DFT results

BeZnS$_2$ [P3m1] (-3% uniaxial strain along [1-100]) was studied in HSE06, where its computed E$_g$ equals 3.86 eV.
Within HSE06, La2Br4ICl [Amm2] (+2.4% shear strain between [010] and [100]) is found to have a computed E$_g$ of 3.42 eV.
GeSi$_3$ [R$\bar{3}$] (+0.5% uniaxial strain along [0001]) was studied in optB86b-vdW, where its computed E$_g$ equals 0.00 eV.
HfZrNbTe$_6$ [P3m1] (-1.6% biaxial strain in the (0001) plane) was studied in HSE06, where its computed E$_g$ equals 0.00 eV.